DFT results

Crystal & Method & Metal–substrate distance [Å] \\
\hline
Rh(001)/ZnO(11−20) interface & r2SCAN+rVV10 & 1.95 \\
Rh(001) on Y2SiO5(001) (X2 oxyorthosilicate structure) & r2SCAN+rVV10 & 2.03 \\
Os(0001) on WO3(−101) (monoclinic tungsten trioxide structure) & r2SCAN+rVV10 & 1.99 \\
Pt(001)/La$_{2}$SiO$_{5}$(−101) interface & r2SCAN+rVV10 & 1.88 \\
Ru(0001)/CaWO$_{4}$(001) interface & r2SCAN+rVV10 & 1.80 \\
Ti(0001)/Hf-ended SrHfO$_{3}$(101) interface & r2SCAN+rVV10 & 1.32 \\
TiN(001) on KBr(110) (rock salt structure) & r2SCAN+rVV10 & 2.96 \\
Cr(110)/YAlO$_{3}$(100) interface & r2SCAN+rVV10 & 1.62 \\
V(110) on HfO2(110) (polar orthorhombic hafnia structure) & r2SCAN+rVV10 & 1.24 \\
Ru(0001)/Ta$_{2}$O$_{5}$(100) interface & r2SCAN+rVV10 & 1.93 \\
Cr(110)/polar orthorhombic hafnia-structured ZrO$_{2}$(100) interface & r2SCAN+rVV10 & 1.53 \\
Ni(001)/ZnWO$_{4}$(010) interface & r2SCAN+rVV10 & 1.75 \\
TiAl(101)/AlF$_{3}$(11−20) interface & r2SCAN+rVV10 & 1.65 \\
W(110)/BeO(11−20) interface & r2SCAN+rVV10 & 2.20 \\
V(110)/LiTaO$_{3}$(10−10) interface & r2SCAN+rVV10 & 1.32 \\
Ti(0001) on SrF2(111) (fluorite structure) & r2SCAN+rVV10 & 1.33 \\